Calculated properties

charge-compensated Nd-doped tetragonal HfO2 (P42/nmc) with Nd on 6.25% of cation sites and vacancies on 1.56% of O sites, on a (111) polar-phase template at 0% epitaxial strain, in its own energetically favored orientation, one Hf30Nd2O63 quasirandom configuration; r²SCAN (remark: not checked against measurements; the tetragonal cell is distorted, and is tetragonal only on average); shortest pseudocubic lattice parameter: 5.115 Å; intermediate-length cell edge in the pseudocubic setting: 5.121 Å; longest pseudocubic axis: 5.173 Å
a-InGaZnO4 at a low density of 4.75 g/cm³, O atom (bonded to 2 In and 1 Zn at 1.93 to 2.12 Å), pristine structure from quench run 4; r2SCAN with semicore states (remark: such values missed their lab check; a learned potential made the glass); ¹⁷O QCC (C_Q): 5.10 MHz
gaseous c-C4H8⁺, doublet, cation of: cyclobutane; ωB97X-D3(BJ); shortest C–H bond length: 1.084 Å; longest C–H bond length: 1.091 Å; smallest carbon-carbon bond distance: 1.559 Å; longest C–C bond distance: 1.569 Å
gas-phase reaction RhCl(cod) → RhCl + cod, cod: 1,5-cyclooctadiene; a collision-limit estimate on r2SCAN-D4//PBE0-D3(BJ) (remark: not checked against measurements; spin-orbit coupling is treated only roughly); log10(k∞,max/s⁻¹) at 200 °C: -21.3; log10(k∞,max/s⁻¹) at 300 °C: -14.2; log10(k∞,max/s⁻¹) at 400 °C: -9.3
OH-terminated α-quartz SiO2(0001) (geminal silanols, 9.7 OH/nm²), etch step (*O)SiF3 + HBr(g) → *OH + SiBrF3(g) (HBr breaking the last Si-O back bond; once the site has reacted with 1 HF), A_cell = 1.44 nm²; HSE06-D3(BJ)//r2SCAN+rVV10 (remark: not checked against measurements); E_ads of the reactant (negative if bound): -0.27 eV; E(separated products) − E(separated reactants): 0.30 eV; adsorbed product complex energy with respect to the isolated reactants: -0.11 eV; energy required to desorb the volatile reaction product: 0.42 eV
a-InGaO (In:Ga = 3:1), In atom (bonded to 6 O at 2.08 to 2.37 Å) (the lower in coupling of 2 such), pristine structure from quench run 3; HSE06 on r2SCAN geometries (remark: such values missed their lab check, which had only other elements; a learned potential made the glass; the sign means little, as η is near 1); quadrupole coupling constant C_Q of ¹¹⁵In: 156 MHz
freestanding (001)-oriented Hf0.5Zr0.5O2 thin film 6 cation layers thick, cut from the ferroelectric orthorhombic Pca2_1 phase, polarization along c, alternating Hf and Zr planes, 1 Cl⁻ adsorbed on the positive surface and as many H⁺ on the negative surface per 26 Å² cell; HSE06 on r2SCAN+rVV10 geometries (remark: not checked against measurements); surface energy per unit area (mean of both faces, relative to the crystal and free HCl at 0 K): 1.1 J/m²; E_rel w.r.t. monoclinic P21/c bulk and HCl(g) at 0 K: 369.3 meV per cation; E(parent bulk) − E(monoclinic P21/c bulk): 67.1 meV per cation
*W(CH2)(CH3) → *W(CH3) + *CH2 on the Si-terminated (112) facet of tetragonal-phase WSi2; rev-vdW-DF2; transition-state W–C bond length for the bond being broken: 3.41 Å; ν_imag of the transition state (magnitude, slab frozen): 182 1/cm; net adsorbate charge at the transition state from Bader analysis: -0.78 e; zero-point energy contribution to the forward activation barrier: -0.05 eV
baddeleyite-type HfO2, C_O, orientation average for 1×10²⁰ defects per cm³ of charge -2 on 3-coordinated O sites, excluding phonon scattering by free carriers; HSE06 (partly with r2SCAN force constants) + T-matrix and Boltzmann transport (remark: the same calculation in r2SCAN missed its lab check on dopants that give free carriers; the host's anharmonic force constants fit less well than usual); lattice thermal conductivity κ_L at 300 K in the mass-only approximation for defect scattering: 13.0 W m-1 K-1
otherwise uncovered (11-20) surface of GaN, reaction H2(g) + CH3* → H* + CH4(g) (exchange with a surface group; the molecule's H atom bonds to the surface group's C atom, and the rest of the molecule stays on the surface) at a surface Ga atom, co-adsorbed H on an adjacent N, slab supercell with 1.14 nm² surface area per side; transition-state theory on HSE06-D3(BJ)//r2SCAN+rVV10 (remark: not checked against measurements); log10 r (r in s⁻¹ per free site), from the gas phase at 1 Torr and 700 °C: -2.6; log10 r (r in s⁻¹ per free site), from the gas phase at 1 Torr and 900 °C: -1.6; log10 r (r in s⁻¹ per free site), from the gas phase at 1 Torr and 1100 °C: -0.9
the gas-phase dissociative ionization e⁻ + SnH2(C2H4) → SnH2 + C2H4⁺ + 2 e⁻; CCSD(T)//ωB97X-D3(BJ) (remark: not checked against measurements); 0 K thermochemical threshold energy: 10.97 eV
gas-phase dissociative ionization e⁻ + B(vinyl)3 → B(vinyl)2 + C2H3⁺ + 2 e⁻; ωB97M-V//ωB97X-D3(BJ) (remark: not checked against measurements); 0 K thermochemical threshold energy: 13.05 eV
gas-phase reaction SeH(NEtMe) → Se + HNEtMe; transition-state theory on ωB97M-V//PBE0-D3(BJ) (remark: not checked against measurements; the products need a change of spin); log10(k∞/s⁻¹) at 200 °C: -2.8; log10(k∞/s⁻¹) at 300 °C: 0.0; log10(k∞/s⁻¹) at 400 °C: 1.9
In2O3 in the amorphous state, O atom (of a hydroxyl; neighbours In at 2.19 Å (which has 5 O), In at 2.24 Å (7 O), In at 2.28 Å (6 O); H at 1.004 Å; 1.0 Å from the defect) at interstitial H (charge -1; as a hydroxyl; nearest metals In at 2.4 Å, In at 2.5 Å, In at 2.6 Å, In at 2.8 Å and In at 3.1 Å); r²SCAN (remark: not checked against measurements; a learned potential made the glass; the structure isn't a minimum in HSE06; metals trap two of the electrons, and in HSE06 such forms are almost never as stable as charge +1; includes a lasting rearrangement of the glass; without the cell's charged background, about 0.2 eV higher per unit of positive charge; with the core hole its sign may differ); initial-state O 1s binding energy relative to the average for oxygen in the defect-free film: 0.67 eV; O 1s binding energy shift without final-state effects, relative to the same atom in the absence of the defect: 0.66 eV
SiBr4 adsorbed on Si(100)-(2×1), with one H on each dimer atom, coverage 0.85 per nm², intact; r2SCAN+rVV10; min. nonbonded d(Br···H), Br in adsorbate, H in surface: 3.12 Å; largest change in bromine-silicon bond length on adsorption: 0.004 Å
4H-CSi, Ni_Si, 4H polytype, charge -2, spin 1, on the hexagonal site of Si, about C3v symmetry, nucleus: Si with 4 C at 1.83 to 1.91 Å, 3.06 Å from the atom with the most spin, mean of 6 alike; DD-PBE0 on HSE06 geometries; ∫(ρ↑ − ρ↓) dV over the atom's Voronoi cell: 0.014 electrons